Calculated properties

compound & symmetry & system & theory & remark & result \\
\hline
amorphous Ga-Zn-O with Ga:Zn = 1:1 & - & Ga atom (neighbours O at 1.84, 1.84, 1.84 and 1.86 Å; nearest metal Zn at 3.08 Å; 4.78 Å from the defect) at an O vacancy holding two H (charge +1; as H2; the missing O was bonded to 2 Ga and 2 Zn; nearest metals Ga at 1.9 Å, Zn at 2.4 Å, Zn at 3.0 Å, Zn at 3.0 Å and Ga at 3.1 Å) & r²SCAN & a learned potential made the glass; this form is never the stable one in HSE06 & s-orbital spin population in the atom's PAW sphere 0.014 electrons; spin-up minus spin-down p occupancy of the atom's PAW sphere 0.009 electrons; d spin density integrated over the atom's PAW sphere 0.001 electrons \\
SiO2(101)-supported Mo_6 (α-cristobalite phase, 2.4 –OSiMe3 and 2.4 –OH per nm² of surface) & - & lowest-energy geometry found, no chemical reaction with the support & rev-vdW-DF2 & the same calculation in r2SCAN+rVV10 missed its lab check; an atom lies within the surface; may include a change of the surface itself; includes the cost of raising sunken adatoms to the surface; rests on an intact structure that is metastable against reacting with the surface & energy gain per atom on clustering of isolated adatoms (positive if clustering is favorable) 3.44 eV; energy required to detach a single atom from the cluster onto the bare surface as an isolated adatom 4.68 eV \\
Lu3Ir2Ge3 & Cmcm & r2SCAN structure, axes a < b < c & r²SCAN & - & a-axis ρ₀λ figure of merit in the constant-mean-free-path approximation 16.6 ×10⁻¹⁶ Ω m²; b-axis ρ₀λ figure of merit in the constant-mean-free-path approximation 35.3 ×10⁻¹⁶ Ω m²; ρ₀λ product along c (constant mean free path approximation) 29.2 ×10⁻¹⁶ Ω m²; product of bulk resistivity and electron mean free path ρ_0λ (constant λ, conductivity averaged over directions) 24.4 ×10⁻¹⁶ Ω m² \\
zinc-blende SiGe & - & V_{Ge}, an ordered alloy, charge -1, spin 1/2, about Cs symmetry, nucleus: Si with 4 Ge at 2.40 to 2.43 Å, 7.52 Å from the atom with the most spin & r2SCAN on HSE06 geometries & a lower, rearranged state exists; the state is in doubt; the ground state is unsure; the isotropic part lacks core polarization & ²⁹Si a_iso -27.0 MHz; silicon-29 dipolar hyperfine coupling constant (A∥ − A_iso)/2 -4.42 MHz \\
thermal-mode ALD Rh on Rh(111) (precursor: RhF6, co-reactant: CH3CH2OH) & - & doses: 10 Pa for 2 s then 100 Pa for 10 s, with 5 s purges & a mean-field microkinetic model on r2SCAN+rVV10//rev-vdW-DF2 (worse than guessing on published processes) & this model missed its lab check; saturation is unsure, as dense layers rebuild the surface; the slab's lower magnetic state isn't used; no growth of Rh, with solid RhF3 favoured; that may be false, as this functional puts deposition too far uphill & net Rh growth per cycle at 100 °C 0.00 atoms/nm² \\
Al-terminated γ-TiAl(110) surface reaction TiI4* + Al(CH3CH(CH2)CH3)3* → TiI3* + Al(CH3CH(CH2)CH3)3I* & - & - & harmonic transition-state theory on rev-vdW-DF2 & this method missed its lab check on barriers; the program warned about an electronic state; close to its periodic image, so may depend on the cell's size; only an estimate, as no saddle converged & log10 of the backward rate constant in site⁻¹ s⁻¹ at 300 °C and unit coverages -0.7 \\
amorphous In-Ga-Zn oxide (In:Ga:Zn = 4:1:1) & - & O atom (neighbours In at 2.10 Å (which has 5 O), In at 2.15 Å (5 O), In at 2.18 Å (4 O); 2.34 Å from the defect) at an O vacancy holding one H (charge -1; as H on metal; the missing O was bonded to 2 In, 1 Ga and 1 Zn; nearest metals Zn at 1.8 Å, In at 1.8 Å, Zn at 2.5 Å, In at 2.7 Å and In at 3.5 Å) & LAK ΔSCF on r2SCAN geometries & not checked against measurements; a learned potential made the glass; it may ionize in a larger cell; metals trap two of the electrons, and in HSE06 such forms are almost never as stable as charge +1; without the cell's charged background, about 0.2 eV higher per unit of positive charge & core-electron binding energy shift ΔCEBE of O 1s from the O mean in the defect-free film -0.99 eV \\
vapor-phase conversion of Ir(CH2CHCH2)(CO)2 into Ir(CH2CHCH2)(SiH3)2(CO)2 via Si2H6 oxidative addition & - & - & transition-state theory with Eckart tunneling on PW6B95-D3(BJ)//ωB97X-D3(BJ) & the same calculation in ωB97M-V missed its lab check on rates; may be far slower at low pressure & log₁₀ of the second-order rate constant (cm³ molecule⁻¹ s⁻¹) in the infinite-pressure limit at 100 °C -18.5; log₁₀ of the second-order rate constant (cm³ molecule⁻¹ s⁻¹) in the infinite-pressure limit at 200 °C -17.8; log₁₀ of the second-order rate constant (cm³ molecule⁻¹ s⁻¹) in the infinite-pressure limit at 300 °C -17.2; log₁₀ of the second-order rate constant (cm³ molecule⁻¹ s⁻¹) in the infinite-pressure limit at 400 °C -16.9 \\
NiAl & #221 & Ar_{Ni} & r2SCAN + defect scattering theory & not checked against measurements & residual resistivity per atomic percent in the dilute limit 14.8 μΩ cm per at.% \\
3C-SiC (F-43m) with Te on 1.56% of the Si sites (7.6×10²⁰ cm⁻³) & - & periodic array of neutral dopants, at the undoped r2SCAN lattice, no spin-orbit coupling & TASK on r2SCAN geometries & not checked against measurements & rigid-band Fermi level above the CBM of the pristine host at the same electron density 0.688 eV; N(E_F) of the undoped host with rigid bands filled to the same electron concentration 3.7e+21 per eV per cm³ \\
a-InGaZnO (In:Ga:Zn = 2:1:1) & - & O atom (bonded to 1 In, 1 Ga and 1 Zn; 3.25 Å from the defect) at an O vacancy (charge +2; the missing O was bonded to 1 In, 1 Ga and 1 Zn; nearest metals Ga at 2.1 Å, Zn at 2.1 Å, In at 2.3 Å, In at 3.7 Å and In at 3.8 Å) & HSE06 on r2SCAN geometries & such values missed their lab check; a learned potential made the glass & ¹⁷O C_Q 5.85 MHz \\
bare Pnma-NiSi(010) (shortest cell edge along b) & - & surface Si atom (bonded to 4 Ni and Si, and to N of the adsorbate; 0.2 Å above the adsorbate-free surface's top heavy atom) beside intact adsorbed SiMe3(NMe2), surface coverage 0.89 nm⁻² & RPBE ΔSCF on r2SCAN+rVV10 geometries & its lab check passed, but had no case like this; the thin slab distorts; the surface is metastable, as it has a lower form & Si 2p3/2 XPS peak position on a Fermi-referenced binding-energy scale calibrated with one measured line 99.95 eV; ΔE_B(Si 2p3/2) relative to the substrate line 0.27 eV \\